First-principles data

At the r2SCAN meta-GGA level, Ca on Y's site next to a vacancy of O in cubic Y2O3 (space group Ia-3) (charge -1, on the Y site with 6 O at 2.28 Å) (remark: such values missed their lab check, which had only other elements) shows an initial-state ΔEB(Y 3d), defective minus perfect crystal, for a single atom 2.8 Å from the defect centre (lower signed value of 2 site types there) of -0.37 eV, an Y 3d BE shift vs. defect-free bulk in the initial-state approximation (single atom 2.8 Å from the defect centre, higher-valued of 2 environments at this distance) of -0.30 eV, an Y 3d EB(defective) − EB(pristine) in the initial-state picture for an atom 3.1 Å from the defect centre of -0.16 eV, an Y 3d EB(defective) − EB(pristine) in the initial-state picture for an atom 3.6 Å from the defect centre of -0.33 eV and an Y 3d ΔBE (initial state, defective minus perfect crystal, 2-atom average at 4.4 Å from the defect center) of -0.36 eV.